Calculations on a (11-20)-oriented surface of CoPdNi5 (R3m) (5.0 Å film) with DFT (PBEsol) yield an electronic DOS in a window of about ±0.2 eV centered on the Fermi energy of 1.729 states/eV per atom, a spin polarisation of the electronic states near the Fermi level of -79.46 % and a largest local magnetic moment (spin contribution) of 1.932 μB.
Calculations on the (10-10) surface of ScCo2 (P63/mmc) (8.2 Å film) with r2SCAN meta-GGA yield an electronic DOS in a window of about ±0.2 eV centered on the Fermi energy of 0.785 states/eV per atom, a spin polarisation of the electronic states near the Fermi level of -33.79 % and a largest local magnetic moment (spin contribution) of 1.962 μB.
Calculations on a (001)-oriented film of TiIn (about 10 Å thick ({10-10} on the underlying hexagonal axes), with Ga for the outermost In) with DFT (PBEsol) yield an electronic DOS in a window of about ±0.2 eV centered on the Fermi energy of 1.201 states/eV per atom, a spin polarisation of the electronic states near the Fermi level of -15.54 % and a largest local magnetic moment (spin contribution) of 0.867 μB.
With MS-B86bl, we obtain for a (110)-oriented film of Ca2PdAu (about 10 Å thick, with Sc for the outermost Ca) an electronic DOS in a window of about ±0.2 eV centered on the Fermi energy of 0.770 states/eV per atom.
With DFT-LDA, we obtain for ZrNiGe (P63mc) an electronic DOS in a window of about ±0.2 eV centered on the Fermi energy of 0.267 states/eV per atom.
Calculations on a (11-20)-oriented surface of Ce2O2S (P-3m1) (3.9 Å film) with PBEsol+SOC yield an electronic DOS in a window of about ±0.2 eV centered on the Fermi energy of 2.751 states/eV per atom, a largest local magnetic moment (spin contribution) of 0.836 μB and a largest single-atom μ_orb (magnitude) of 0.772 μB.
Calculations on the (110) surface of Ta4W4Mo3 (C2/m) (8.9 Å film) with r2SCAN meta-GGA yield an electronic DOS in a window of about ±0.2 eV centered on the Fermi energy of 0.733 states/eV per atom.
With DFT (PBEsol), we obtain for a (311)-oriented surface of L12 trinickel aluminide (5.3 Å film) an electronic DOS in a window of about ±0.2 eV centered on the Fermi energy of 1.155 states/eV per atom, a spin polarisation of the electronic states near the Fermi level of -34.46 % and a largest local magnetic moment (spin contribution) of 0.464 μB.